Calculated properties

Ir$_3$Ni [R$\bar{3}$m] by MACE-MPA-0 (machine-learned potential) (remark: without LO-TO splitting) -> top optical phonon 225 cm-1
MgAl$_4$As$_4$Se [R3m] by r2SCAN -> lowest optical phonon at the zone centre (negative if imaginary) 42.98 cm⁻¹, mean electronic relative permittivity 7.391, long-wavelength refractive index (mean over directions) 2.719, birefringence (extraordinary less ordinary index) -0.063
Ge$_2$BiNbO$_6$ [R3] by r²SCAN+rVV10 -> energy of formation -1.7 eV/atom
MgCd3Se4 [Cm] by r2SCAN -> bulk modulus 51 GPa
ordered Zr$_{0.5}$Hf$_{0.5}$SeTe [P2/m] by r²SCAN+D3(BJ) -> energy of formation -1.3 eV/atom
CaFe$_2$Si$_2$ [I4/mmm] by PET-OMat-S (machine-learned potential) (remark: doubtful: it relaxed to a cell whose proportions differ from the given one's by over 8%) -> lowest optical phonon at the zone centre (negative if imaginary) 189.7 cm⁻¹
ordered ZnS$_{0.25}$Te$_{0.75}$ [R3m] by TASK -> computed band gap 1.7 eV
ordered VS$_{1.5}$Se$_{0.5}$ [Pm] by r²SCAN+rVV10 -> net moment 0.3 μB/atom
Zr$_3$O$_4$ [I4/mmm] by r2SCAN -> density of states within about 0.2 eV of the Fermi level 0.207 states/eV per atom
AgNi$_3$Al$_4$ [Cmmm] by HSE06 -> density of states within about 0.2 eV of the Fermi level 0.243 states/eV per atom, shear modulus (Hill average) 66.45 GPa, Young's modulus (Hill average) 173.7 GPa, Poisson's ratio (Hill average) 0.307, longitudinal speed of sound in a polycrystal 6.136 km/s, transverse speed of sound in a polycrystal 3.238 km/s
Hf$_2$AuCu [P4/mmm] by PET-OMAD-S (machine-learned potential) -> elastic constant C44 53.77 GPa, Poisson's ratio (Hill average) 0.425
CaPbSe$_2$ [R$\bar{3}$m] by WC (remark: doubtful: it includes the strain energy of another functional's geometry) -> energy of formation -1.3 eV/atom